Crystal, Space group, Theory, Volume [Å³/atom]
PdAgNaH4, I-4m2, SevenNet-l3i5 (machine-learned potential), 11.8